* (0001) face of low quartz (SiO2), initially adsorbate-free and closed by Si–O–Si linkages, with HCl adsorbed to an areal density of 7.0 nm⁻², 1.44 nm² cell: HSE06//r2SCAN+rVV10 (remark: a rebuilt layer, which a real surface needn't reach) vacuum-level shift ΔE_vac from the unmodified surface, with the slab-interior potential as reference -0.46 eV
* stibnite Sb2S3, Mo_Sb center, on the 4c site with 5 S neighbours at a mean 2.70 Å: r2SCAN+rVV10 with HSE06 band edges (remark: less sure for a partly filled d or f shell; the carriers may be the host's own) (2-/0) transition level above the valence band 1.46 eV, (2-/0) transition level below the conduction band 0.37 eV
* Hf(HCl)Cp(NH)Cl adsorbed on Hf/N-terminated HfN(100): optB88-vdW//rev-vdW-DF2 (remark: the same calculation in rev-vdW-DF2 missed its lab check; some starts fell apart, so it may be short-lived) ΔE_f (vs. Hf(s), CH4(g), HCl(g), NH3(g), H2(g)) -0.05 eV
* MoO2Br2* + Si* → MoO2Br* + SiBr* on Mo3Si(110) (Si termination, precovered with 17.7 Si per nm²), 1.35 nm² cell: RPBE//rev-vdW-DF2 (remark: the surface itself rearranges; the layer rearranges into a higher form than its reference, and a lower one may exist; the search may have missed a lower arrangement of the layer; a lower path, on which other bonds change too, may exist) E_a of the reverse step, with the products adsorbed apart as the reference 1.42 eV, TS energy shift, covered minus clean surface, gas-referenced 1.03 eV
* Mo(NH3)P(PF3)* → Mo(NH3)(PF3)* + P* on the Mo/N-terminated β-Mo2N(001) surface: RPBE//rev-vdW-DF2 (remark: this method puts whole depositions too far uphill) energy of reaction with all species adsorbed separately 0.30 eV
* the reaction HCHO* → HCO* + H* on Ru(0001) precovered with 0.6 cymene per nm², 1.59 nm² cell, cymene: p-cymene: r2SCAN+rVV10//rev-vdW-DF2 (remark: the same calculation in rev-vdW-DF2 missed its lab check on clean surfaces' barriers) activation energy (E_a) relative to the adsorbed reactant state 0.10 eV
* initially bare anatase TiO2(001), after adsorbing 0.8 HBr per nm², 1.28 nm² cell: r2SCAN+rVV10 (remark: a rebuilt layer, which a real surface needn't reach; the starting surface has a lower form) mean net atomic charge (Bader) of added H with 1 O neighbors 0.61 e, mean H-O bond length for added H bonded to 1 O 0.965 Å
* wurtzite GaN in P6_3mc, Mg_Ga-Mg_Ga complex, charge -1, spin 1/2, about Cs symmetry, nucleus: Ga with 4 N at 1.93 to 1.96 Å, 4.96 Å from the atom with the most spin, mean of 2 alike: DFT-HSE06 nuclear quadrupole coupling constant (NQCC) of gallium-69 -5.73 MHz, quadrupolar asymmetry parameter η_Q 0.05, spin-up minus spin-down electron count in the atom's Voronoi cell 0.001 electrons, l = 1 component of the spin population in the atom's PAW sphere 0.001 electrons, atomic d spin population ρ_d (PAW sphere) 0.001 electrons
* WN in Pm-3m, Ta_W center, rich limits set by the pure elements or spontaneous vacancies, ignoring other compounds: RPBE on r2SCAN geometries (remark: not checked against measurements) solution energy of Ta under W-rich conditions, relative to bulk Ta -0.98 eV, solution energy of Ta under N-rich conditions, relative to bulk Ta -1.45 eV
* gas-phase abstraction Ru(Me-amd)2(CO)2 + OH → Ru(CH3NC(CH2)NCH3)(Me-amd)(CO)2 + H2O, Me-amd: N,N'-dimethylacetamidinate: transition-state theory with Eckart tunneling on PW6B95-D3(BJ)//ωB97X-D3(BJ) (remark: not checked against measurements) decadic logarithm of the reaction rate constant in cm³ per molecule per second at 100 °C in the high-pressure limit -12.1, decadic logarithm of the reaction rate constant in cm³ per molecule per second at 200 °C in the high-pressure limit -12.3, decadic logarithm of the reaction rate constant in cm³ per molecule per second at 300 °C in the high-pressure limit -12.4, decadic logarithm of the reaction rate constant in cm³ per molecule per second at 400 °C in the high-pressure limit -12.4
* gas-phase dissociative electron attachment e⁻ + In(OH)(Me-amd)2 → In(Me-amd)2⁻ + OH, Me-amd: N,N'-dimethylacetamidinato: B2GP-PLYP-D3(BJ)//ωB97X-D3(BJ) (remark: not checked against measurements) thermodynamic threshold energy at 0 K 2.52 eV
* interstitial H in amorphous In-Hf-Zn oxide (In:Hf:Zn = 3:1:2), mean over samples, Fermi level at the conduction band minimum, against ½H2: HSE06 (relaxed in HSE06) (remark: a learned potential made the glass; the activation energy is too high, to judge by measurements on In-Ga-Zn oxides) E_form,min + E_mig (long-range), charge +1 0.46 eV
* O vacancy near the interface of a Hf0.5Zr0.5O2 and SiO2 bilayer on Si(001), Hf0.5Zr0.5O2 outermost, 0.9 Å into the amorphous SiO2 from interface 2, the first interface of SiO2 with Hf0.5Zr0.5O2, at a site bonded to 1 Si + 1 Zr: TASK (remark: one site in one model; includes a wider rearrangement of the stack; the same calculation in HSE06 missed its lab check) defect effective U parameter centered on charge state +1 -2.88 eV
* monoclinic HfO2 in P21/c, F on O's site next to La on Hf's site, charge +1, spin 1/2, on the O site with 3 Hf at a mean 2.08 Å, about C1 symmetry, nucleus: O with 2 Hf at 2.04 to 2.11 Å, 1 O at 2.09 Å and 1 La at 2.35 Å, with the most spin: DFT-HSE06 Fermi contact hyperfine coupling a_iso of ¹⁷O -57.5 MHz, ¹⁷O dipolar hyperfine coupling T (A∥ = a_iso + 2T) -80.4 MHz, eQV_zz/h at the ¹⁷O nucleus -8.11 MHz, quadrupolar asymmetry parameter η_Q 0.31, spin-up minus spin-down electron count in the atom's Voronoi cell 0.484 electrons, PAW-sphere s spin population of the atom 0.010 electrons
* bare bixbyite Y2O3(111), reaction YCl3(PMe3)* + PMe3(g) → YCl3(PMe3)2* at a top Y atom (originally bonded to 5 O), 1.94 nm² cell: rev-vdW-DF2//r2SCAN+rVV10 (remark: not checked against measurements; a state may be metastable) reaction energy of the ligand uptake step -0.51 eV
* an O vacancy with added H near the interface of SiO2 on relaxed Si0.25Ge0.75(001), 0.0 Å into the amorphous SiO2 from interface 1: HISS (remark: one site in one model; not checked against measurements) binding energy of H relative to a free H atom (positive if bound), charge state 0 before and after binding 1.07 eV, binding energy of H relative to a free H atom (positive if bound), charge state -1 before and after binding 4.33 eV, binding energy relative to an isolated H atom (positive if bound) with the Fermi level at the valence band maximum of Si0.25Ge0.75 1.71 eV, energy released on binding a free H atom with the Fermi level in the middle of the Si0.25Ge0.75 band gap 1.20 eV, H binding energy relative to the gas-phase atom (positive when bound, electron chemical potential at the Si0.25Ge0.75 CBM) 1.75 eV